First-principles data

crystal; space group; system; functional; remark; net spin moment [μB/atom]; measured
Co2CuNi2; R3m; -; DFT-LDA; -; 0.8; -
Al3As3V2; R32; with the lattice vectors of In3V2As3; DFT (PBEsol); -; 0.5; -
CrKO3Rb2; P21/c; -; DFT (r2SCAN); -; 0.0; -
RhCo; R-3m; +1.2% biaxial strain in the (11-20) plane; LAK; -; 1.5; -
HfO8Ti2V; Pmm2; -; DFT (r2SCAN); -; 0.1; -
FeGaO4Sr; Pnma; -; DFT (r2SCAN); -; 0.0; -
GdHgMgPt; F-43m; P = 4.5 GPa; DFT (PBEsol); -; 1.8; -
Fe2PdPt; P4/mmm; FM state; DFT (PBE); -; 1.6; -
manganese(II) iodide; C2/m; uniaxial strain ε = +2.4% along [010]; rev-vdW-DF2; -; 0.0; -
CoCuNb; Imma; (001) plane strained biaxially by +1.6%, remaining dimensions unchanged; DFT (PBEsol); -; 0.1; -
NbCo2Ni; Pmm2; -; DFT (PBEsol); -; 0.6; -
Ag5F8V; C2; -; PBE+U; -; 0.1; -
CrLi4O4Tl; Fmm2; -; DFT (r2SCAN); -; 0.3; -
Sn2FeNbO6; P4/mmm; -; HSEsol; -; 0.5; -
GdO2Y; R3m; (0001) plane strained biaxially by +1%; DFT (PBE); -; 2.1; -
Co3GaGeMn3; P4mm; uniaxial strain ε = +2% along [001]; PW91; -; 1.2; -
Fe12Pt3Pd; I4/mmm; +2% uniaxial strain along [001]; DFT (PBEsol); -; 2.0; -
ReS3SeTi; P3m1; -; DFT (PBE); doubtful: the smearing may have much effect on the result; 0.0; -
Mn2SeTe; P-6m2; (0001) plane strained biaxially by +2.4%; DFT (PBEsol); -; 0.0; -
MgNiO2; C2/m; -; DFT (r2SCAN); not the ground state; 0.0; -
vanadium(II) bromide; P-3m1; -; PBE+D3(BJ); not the ground state; 1.0; -
Al3Au6Eu2; R-3c; -; PBE+U; -; 0.0; -
Al2CoCu; P4/mmm; P = 8 GPa; DFT (PBE); -; 0.1; -
sodium ferrite; R-3m; -; DFT (PBEsol); -; 0.2; -
L12 FeNi3; Pm-3m; -; vdW-DF-C09; -; 1.2; saturation moment per atom = 1.2 μB (Cu3Au type, 0 K, ordered state)
CoMnO6Ti2; R3; -; DFT (PBEsol); not the ground state; 0.7; -
Fe2H2SnTi; Amm2; -; DFT (r2SCAN); doubtful; 0.5; -
CHfSiV; R3m; -; AM05; -; 0.1; -
S4SnV; C2/m; +2.4% uniaxial deformation along [001], cell otherwise fixed; PBE+D3(BJ); -; 0.1; -
LiCu2F5; Cmcm; +2.4% uniaxial strain along [001], other dimensions held; DFT (PBEsol); -; 0.2; -
β-cobalt; -; -; AM05; -; 1.6; saturation moment per atom = 1.7 μB (close-packed cubic)
Ti3VO8; Immm; +1% uniaxial strain along [010]; DFT (PBE); -; 0.1; -